| Compound | Space group | System | Theory | Result |
|---|---|---|---|---|
| AsMnTi | P-62m | - | GGA-PBEsol | D_calc 7.372 g cm⁻³; mean distance to the closest neighbouring atom 2.437 Å; unit-cell parameter a 6.290 Å; c 3.505 Å; average of the 12 shortest interatomic distances from the Mn site 2.655 Å |
| Cs3RhF6 | C2/m | - | optB88-vdW | ΔEf -2.69 eV atom⁻¹ |
| Mo4Nb2W | Fmm2 | - | PET-OMAD-S (machine-learned potential) | lowest zone-center optical phonon frequency (negative if imaginary) 53.54 cm^-1 |
| BiC2Pb3Y8 | Amm2 | +1.6% biaxial strain in the (001) plane | r²SCAN | average volume per atom 27.3 A^3/atom |